Calculated properties

r2SCAN+rVV10 gives a surface Ru atom (bonded to 9 Ru, and to 2 C and Ru of the adsorbate; 0.2 Å above the adsorbate-free surface's top heavy atom; one of 3 alike) beside intact adsorbed tricarbonyl(2,3-dimethylbutadiene)ruthenium on uncovered (0001) face of ruthenium (surface concentration Γ = 0.99 nm⁻²) (remark: at best metastable, as a reacted form is lower) a shortest bond length Ru-Ru of 2.68 Å, a longest bond length Ru-Ru of 2.80 Å, a shortest bond length Ru-C (to the adsorbate) of 2.29 Å, a longest bond length Ru-C (to the adsorbate) of 2.30 Å and a bond length Ru-Ru (to the adsorbate) of 2.76 Å.